DFT results

C16H13F6N5O (P1, triclinic) was studied in HSE06, where its calculated band gap equals 4.88 eV. Within HSE06, TiTe3 (Cmcm, orthorhombic) is found to have a calculated band gap of 0.00 eV.